Calculated properties

compound  symmetry  case  theory  result
HfZrCS  P63mc  -  hybrid DFT (HSE06)  average DOS within approximately ±0.4 eV of the Fermi level 0.178 states/eV per atom
BiMnMg14  P-6m2  -  GAM  average DOS within approximately ±0.4 eV of the Fermi level 0.485 states/eV per atom; spin polarization near the Fermi level -13.33 %; maximum local spin moment 4.151 Bohr magnetons
Ru5V4Zr  P4/mmm  -  DFT (r2SCAN)  average DOS within approximately ±0.4 eV of the Fermi level 1.067 states/eV per atom
InAu2Sr  P63/mmc  neutral In_Au defect, 32-atom supercell  r²SCAN+SOC  average DOS within approximately ±0.4 eV of the Fermi level 0.431 states/eV per atom